First-principles data

A neutral vacancy on the Al sublattice (V(Al)) (next to 5 Ni and 3 Ru) in RuNi2Al3 (P-3m1) (36-atom supercell) was studied in DFT-r2SCAN, where its density of states N(E) averaged over approximately E_F ± 0.4 eV equals 0.472 states/eV per atom.
A neutral vacancy on the Se sublattice (V(Se)) (site 2 of 8) in MgZnSe2 (Cm) (32-atom cell, μ_i = μ_i(pure element)) was studied in r2SCAN+D4, where its E_f equals 4.21 eV.
An ultrathin sheet of Hf3TiS4Se4 (Cm) (1L) was studied in rVV10, where its formation energy from the elements equals -1.32 eV per atom.
The (110) surface of K2MnHgCl6 (P-1) (10.8 Å film) was studied in r2SCAN+rVV10 (remark: not the ground state), where its ionization energy equals 6.33 eV.
Within HISS, hexagonal UPt3 (0001) (5.0 Å thick) is found to have a density of states N(E) averaged over approximately E_F ± 0.2 eV of 0.373 states/eV per atom, a spin polarisation of the electronic states near the Fermi level of 4.51 % and a maximum local spin moment of 1.938 μ_B.
Within DFT-PBEsol, Ga replacing Pb (Ga(Pb)) (8-fold site) in orthorhombic PbZrO3 (1 out of 8) is found to have a calculated electronic gap between occupied and empty levels of 0.442 eV.
Experiment gives Ga (Cmce) a mean surface energy of 0.77 J/m² (293 K). Ga (010) (Cmcm) (16.0 Å thick) was studied in MACE-MPA-0 (machine-learned potential), where its E_surf equals 0.49 J m⁻².
Al substituting for Mg (next to 8 Au and 6 Mg) in Mg4YAu5 (P4/mmm) (1 in 16) was studied in DFT (LDA) (remark: doubtful: it includes the strain energy of another functional's geometry), where its ΔE_sub equals 0.23 eV.